Computed values

Q: What does harmonic transition-state theory on r²SCAN+rVV10//rev-vdW-DF2 give for the surface step [AlH(Me-amd)]_ads → [AlH]_ads + [Me-amd]_ads on the Rh(111) facet (Me-amd: N,N'-dimethylacetamidinate) (remark: the same calculation in rev-vdW-DF2 missed its lab check on barriers; DFT didn't follow the whole path; the slab's lower magnetic state isn't used)?
A: The base-10 logarithm of the forward reaction rate constant in s⁻¹ at 200 °C is 2.5, the base-10 logarithm of the forward reaction rate constant in s⁻¹ at 300 °C is 3.9, the base-10 logarithm of the forward reaction rate constant in s⁻¹ at 400 °C is 4.9 and the log10 of the backward rate constant in site⁻¹ s⁻¹ at 300 °C and unit coverages is 11.5.